{"formula": "rhombohedral LiNiC2O6", "sg": "R-3, No. 148", "xc": "r2SCAN", "total magnetic moment per atom [μB/atom]": 0.10}
{"formula": "hexagonal neptunium bromide NpBr3", "sg": "P63/m, No. 176", "xc": "r2SCAN", "total magnetic moment per atom [μB/atom]": 1.00}